r2SCAN+rVV10 predicts that Ag2MnSnTe4 (space group Pmn21) has a net magnetization of 0.00 μ_B/atom.
r2SCAN meta-GGA predicts that NiPd12Cu3 (space group P4/mmm) has a net magnetization of 0.20 μ_B/atom.
r2SCAN meta-GGA gives HfFePd6 (space group P4/mmm) a net magnetization of 0.56 μ_B/atom.
r2SCAN+rVV10 gives Cs2Au2VTe4 (space group C222) a net magnetization of 0.11 μ_B/atom.